Calculated properties

1. ordered Hg0.25Zn0.75S0.25Se0.75(0 1 0) slab [Cm], thickness t = 8.0 Å: EV93 computed smallest direct gap 1.801 eV